monoclinic Sr2PtScO6 (#12) by HSE → maximum absolute site-projected moment within Pt spheres 0.38 Bohr magnetons, maximum absolute site-projected moment within O spheres 0.12 Bohr magnetons
monoclinic Ba2Pt3SnO12 (#8) by HSE → maximum absolute site-projected moment within O spheres 0.44 Bohr magnetons, maximum absolute site-projected moment within Pt spheres 0.40 Bohr magnetons
triclinic Al2Ti7O15 (#2) by HSE → maximum absolute site-projected moment within Ti spheres 0.64 Bohr magnetons
cubic LaCr3Ti4O12 (#204) by HSE → maximum absolute site-projected moment within Cr spheres 3.12 Bohr magnetons, maximum absolute site-projected moment within Ti spheres 0.21 Bohr magnetons
rhombohedral Ba2LuWO6 (#166) by HSE → maximum absolute site-projected moment within W spheres 0.42 Bohr magnetons
monoclinic Ni2RhTe2 (#11) by HSE → maximum absolute site-projected moment within Ni spheres 0.74 Bohr magnetons, maximum absolute site-projected moment within Rh spheres 0.27 Bohr magnetons
orthorhombic CrAm2SbO7 (#74) by HSE → maximum absolute site-projected moment within Am spheres 5.36 Bohr magnetons, maximum absolute site-projected moment within Cr spheres 2.52 Bohr magnetons
Ba8V7O22 (C2/m) by HSE → maximum absolute site-projected moment within V spheres 1.50 Bohr magnetons